First-principles data

## Mo1 Se4 Ti1 (Cm), atomically thin sheet, 4-layer
r2SCAN+D3(BJ) results
cleaving energy: 0.5 J/m^2

## CrRu5 (Cm), (010) surface, 4.0 Å film
HSE06 results
WF: 4.3 eV

## LiZn2GaO4 (I-42m), Ag substituting for Zn, 1 in 8
r²SCAN results
total spin magnetic moment of the cell: 1 μB
largest atomic spin magnetic moment: 0.312 μB

## 4H-SnS2 (P63mc), Mn substituting for Sn, 1 in 18
r²SCAN results
remark: doubtful: it includes the strain energy of another functional's geometry
energy of substitution: -0.5 eV

## Cu2 Ir1 O5 (C2/c), N-for-O substitution (N_O) (2-fold site), 1/30 substitution
r²SCAN results
energy of substitution: 2.8 eV

## CsBr3 (cesium tribromide) (Pnma)
PBEsol results
theoretical energy gap: 2.2 eV

## Ba1 Ga1 Zn1(010) surface (Pnma), 9.7-Å-thick slab
r²SCAN results
average nearest-neighbor distance: 2.784 Å
z_max − z_min of the slab's atomic positions: 8.964 Å
minimum atomic pair distance r_min: 2.481 Å

## Mo3 Nb1 S2 Se6 (P3m1), neutral S vacancy defect (Vac_S) (site 1 of 2), calculated in a cell of 36 atoms
GFN1-xTB (tight binding) results
remark: doubtful: it relaxed to a cell whose proportions differ from the given one's by over 8%
density of states within about 0.4 eV of the Fermi energy: 0.416 states/eV per atom

## Nb2 Pd5 Ru1 (Pbam)
PBEsol results
density of states within about 0.4 eV of the Fermi energy: 0.632 states/eV per atom

## Mg1 Sn1 Zr2(100) surface (I4/mmm), 8.6-Å-thick slab
LDA results
WF: 4.0 eV

## Al6 Cu2 Ir1 Ru3 (P4mm), neutral Ru vacancy defect (Vac_Ru) (site 1 of 3), 48-atom simulation cell, with respect to the elemental phases
r²SCAN results
formation enthalpy: 1.5 eV

## PtAg3 (Pm-3m), Sb substituting for Ag, 1 in 24
PET-OMat-S (machine-learned potential) results
energy of substitution: -0.5 eV

## Cu2 Pd1 Sc2(101) surface (I4/mmm), 9.6-Å-thick slab
r²SCAN results
WF: 3.3 eV

## Cr1 N4 Ti3 (Pmmm), neutral H interstitial (H_i), calculated in a cell of 32 atoms
OFR2 results
density of states within about 0.4 eV of the Fermi energy: 0.411 states/eV per atom
spin polarization near EF: 3.38 %
largest atomic spin magnetic moment: 2.360 μB

## rock-salt NbC (Fm-3m), Pt substituting for Nb, 1 in 27
LDA results
remark: doubtful: it includes the strain energy of another functional's geometry
energy of substitution: 5.0 eV

## RbGaCr2O8 (C2/m), V substituting for Cr, 1 in 6
DSH results
theoretical largest gap near EF: 4.726 eV
theoretical electronic gap between occupied and empty levels: 4.726 eV
total spin magnetic moment of the cell: 1 μB
largest atomic spin magnetic moment: 0.819 μB

## Br1 F2 K3(100) surface (Immm), 8.5-Å-thick slab
HSE06 results
electron affinity χ: 1.1 eV

## Al3 In1 Sb4(010) surface (Cm), 4.4-Å-thick slab
PBEsol results
surface energy per unit area: 0.5 J/m^2

## Sr1 Tl1, (110) thin film, roughly 8 Å in thickness, outermost Sr sites occupied by Ba
PBEsol results
average nearest-neighbor distance: 3.459 Å
out-of-plane distance between the outermost atoms: 6.046 Å
separation between a replacement atom and the closest atom in the rest of the thin film: 3.491 Å

## Ga12 Ti1 Y3 (P4/mmm), neutral Ti-on-Y antisite (Ti_Y) (site 1 of 2), calculated in a cell of 32 atoms
r²SCAN results
density of states within about 0.4 eV of the Fermi energy: 0.401 states/eV per atom

## Cu2 Ni5 Ti1(100) surface (I4/mmm), 5.4-Å-thick slab
HSE06 results
theoretical energy gap: 0.0 eV

## Hf2Si (I4/mcm)
HSE06 results
theoretical energy gap: 0.0 eV

## Mg1 Pd1 Pt1 Zr1 (F-43m), Cu-for-Mg substitution (Cu_Mg), 1/8 substitution
r2SCAN+SOC results
density of states within about 0.4 eV of the Fermi energy: 0.554 states/eV per atom

## Mo5 Nb2 Ta1 (I4/mmm)
PBEsol results
V/N: 16 Å^3/atom

## CaAuBi (F-43m), (110) surface, 14.5 Å film
r²SCAN results
remark: doubtful
WF: 3.4 eV

## Pb2Sn2HgS5 (Cm)
HSE06 results
V/N: 26 Å^3/atom

## Rb2 S4 Sn1 Th1 (P2/m), neutral Sn vacancy defect (Vac_Sn), calculated in a cell of 32 atoms
AK13 results
theoretical largest gap near EF: 1.317 eV
theoretical electronic gap between occupied and empty levels: 1.135 eV

## Pt1 Rb2 Te2(100) surface (Immm), 8.0-Å-thick slab
r2SCAN+SOC results
surface energy per unit area: 0.7 J/m^2

## Ba1 F1 Ga1 Sb1 (P4/nmm)
PET-MAD-S 1.6 (machine-learned potential) results
remark: without LO-TO splitting
highest optical phonon frequency at Γ: 212 cm-1

## LiTi3O6 (R3), neutral Ti-on-Li antisite, 40-atom cell
r²SCAN results
average nearest-neighbor outward relaxation at the defect site: -0.081 Å
maximum host-atom displacement: 0.102 Å

## Cd5 S4 Se1 Te1 Zn1 (Pm)
HSE06 results
average nearest-neighbor distance around Se (CN = 4): 2.602 Å
average nearest-neighbor distance around Te (CN = 4): 2.753 Å

## C4 Mo1 Nb1 Si2 (P3m1), P-for-Si substitution (P_Si) (site 1 of 2), 1/8 substitution
r2SCAN+SOC results
density of states within about 0.4 eV of the Fermi energy: 0.429 states/eV per atom